With HSE06, we obtain for a CdGeO₃ ilmenite(10-11) slab (terminated by O over Ge, from the bulk band edges) a conduction band minimum below the vacuum level of 5.55 eV.
Calculations on a self-trapped electron in 1T-HfS2 (P-3m1) with r²SCAN+rVV10 (remark: no self-trapped carrier was found) yield a polaron binding energy of 0.00 eV.
With HSE06, we obtain for the (10-1) surface of BaP2 (P21/c) (ending in Ba over Ba and P, from the bulk band edges) a conduction band minimum below the vacuum level of 2.24 eV.
Calculations on the Oᵢ defect in CsTaB₂O₆ (Pmn2₁) (at the chemical potential limit most favorable to the defect) with r²SCAN with HSE06 band edges yield a formation energy for E_F in the middle of the band gap of 1.52 eV.
With r²SCAN+rVV10 with HSE06 band edges, we obtain for the F_Te defect in AgMg₂InTe₄ (I-42m) a ZPL (h⁺ capture at q = 0) of 1.10 eV, a reorganisation energy λ for hole capture by a centre of charge 0 of 0.64 eV, a mean phonon energy ħω for hole capture at q = 0 of 12 meV, a Huang–Rhys factor (lower bound) for hole capture in the 0 charge state of 51.4, a classical activation energy for non-radiative capture of a hole by the defect with charge 0 of 0.08 eV and a luminescence band maximum for radiative capture of a hole by the defect with charge 0 of 0.45 eV.
With PBE0, we obtain for the Oᵢ defect in alpha-Al₂O₃ (R-3c) (remark: the host may rearrange around O_i(+2)) a (+1/+2) CTL above the VBM of 0.47 eV.
Calculations on a Cs₂Na₃TlO₄(011) slab (P2₁/c) (terminated by O over Na) with r2SCAN yield a surface energy σ of 0.41 J m-2.
Calculations on a B-Ta₂O₅(001) slab (terminated by O over O, from the bulk band edges) with HSE06 yield a conduction band minimum below the vacuum level of 4.32 eV. When Ta2O5 (phase not stated) is measured, the electron affinity is 3.3 eV.
Calculations on Zr₂TaSe₆ (C2/m) with r²SCAN+rVV10 yield a theoretical E_g (monolayer) of 0.00 eV.
Calculations on the Mg_Na defect in Na₂PbI₄ (Cmmm) (at the chemical potential limit most favorable to the defect) with r²SCAN+rVV10 with HSE06 band edges (remark: further charges may be stable) yield a formation energy for E_F in the middle of the band gap of 0.49 eV.
With HSE06, we obtain for Dy-site Co in KDyS2 (R-3m) (remark: 4f levels left out) a (+2/+3) CTL above the VBM of 0.16 eV, a (+2/+3) CTL below the CBM of 3.05 eV, a (+1/+2) CTL above the VBM of 0.26 eV, a (+1/+2) CTL below the CBM of 2.95 eV, a (-2/-1) CTL above the VBM of 3.12 eV and a (-2/-1) CTL below the CBM of 0.10 eV.
Calculations on the C_P-Cd_In complex in InP with HSE06 (remark: C_P–Cd_In can rearrange into a lower defect) yield a metastable (0/+1) CTL above the VBM of 0.17 eV and a metastable donor ionization energy (0/+1) of 1.18 eV.
Calculations on the Se_S defect in W₃Se₄S₂ (P-6m2) (at the chemical potential limit most favorable to the defect) with r²SCAN+rVV10 with HSE06 band edges (remark: The perfect crystal gains by a distortion that a defect or a carrier set off in another calculation, so it is probably unstable at 0 K, and these numbers are for the undistorted form; Its formation energy is below zero at every Fermi level, so either the crystal takes up this defect in bulk, or a competing phase that would limit it isn't listed) yield a formation energy for E_F in the middle of the band gap of -0.12 eV.
Calculations on the Cl_Te defect in ZnTe with r2SCAN (remark: the host may rearrange around Cl_Te(-1)) yield a (-1/+1) CTL above the VBM of 1.45 eV.
Calculations on a self-trapped hole polaron in h-YInO₃ with r2SCAN yield a polaron binding energy of 0.37 eV, a level position above the VBM of 1.29 eV, an energy cost of the lattice distortion of 0.92 eV and a migration barrier of 0.22 eV.
With r2SCAN, we obtain for a PuS(0001) slab (R-3m) (terminated by half a plane of S over Pu) a mean of the two principal surface stresses (tension positive) of 0.0 N/m.